Q: What does r2SCAN+rVV10 give for Ir(111) on TaN(001) (rock salt structure) (remark: this method failed its lab check)?
A: The contact angle (CA) is 57 degrees.